{"compound": "Ba3LaO12Ti4", "space_group": "P63/mmc, hexagonal", "method": "r²SCAN+DMFT at 600 K with no U on the anions, paramagnetic", "DMFT energy of the lowest plasmon for the most conductive or the average polarisation [eV]": 1.07}